Simulation summary

compound, symmetry, case, theory, remark, result
C5H3BrN2Se2, P1, at 4 GPa, DSH, -, "calculated direct gap E_g,dir 3.808 eV"
ordered Ba₀.₅Sr₀.₅ZrO₃, "Amm2, orthorhombic", (100) plane strained biaxially by +1%, DFT-PBEsol, doubtful: the result may have an error that comes from the set-up or the analysis, m_e* 0.62 m_0
Nb₃Mo₃GaGe, "R3, rhombohedral", in the unit cell of Nb₃Mo₃SnGe, PET-OMAD-S (machine-learned potential), -, arithmetic mean of the Voigt and Reuss shear moduli 76.51 GPa; Young's modulus (Voigt–Reuss–Hill average) 197.9 GPa; elastic stiffness c11 258.8 GPa; elastic stiffness c12 107.1 GPa; elastic stiffness c13 113.6 GPa; elastic stiffness c33 249.9 GPa
Ru₄Co₂PdNi, "Amm2, orthorhombic", -, DFT (r2SCAN), -, a-axis length 4.229 Å; cell parameter along the b axis 5.307 Å; cell parameter along the c axis 9.100 Å; calculated density 11.17 g/cc; average nearest-neighbor distance 2.557 Å
Ag₂MgSiO₄, "I4̄, tetragonal", -, DFT-PBEsol, -, heat of formation -1.80 eV/atom
C₈H₂F₄Se₄, "C2/m, monoclinic", under 4.5 GPa, r²SCAN+D4, -, volume 14.4 Å^3/atom
TlPtF₃, "Pm3̄m, cubic", -, hybrid DFT (HSE06), -, lowest optical phonon frequency at Γ (imaginary shown as negative) 35.13 cm-1
SrCa₂Cu₉, "R3̄m, rhombohedral", -, MACE-MPA-0 (machine-learned potential), -, heat of formation -0.09 eV/atom